{"formula": "thortveitite-type cadmium pyroarsenate(110) surface", "sg": "C2/m", "case": "t_film = 16.4 Å", "xc": "PBE+D3", "electron affinity [eV]": 5.4}
{"formula": "MgZnTe2", "sg": "P3m1", "case": "neutral Zn vacancy, 36-atom cell", "xc": "PBEsol", "mean outward shift of the defect site's first shell of neighbours [Å]": -0.107, "largest shift of a host atom [Å]": 0.369}
{"formula": "L12 TiPd3", "sg": "Pm-3m", "case": "(111) surface, 4.5 Å film", "xc": "PBE", "remark": "doubtful: it includes the strain energy of another functional's geometry", "surface energy [J/m²]": 1.5}
{"formula": "selenium", "sg": "P3_121", "case": "Sb_{Se} defect, doped at 1 in 27, biaxially strained by -0.8% in the (0001) plane", "xc": "r²SCAN", "remark": "doubtful: it includes the strain energy of another functional's geometry", "substitution energy [eV]": 0.1}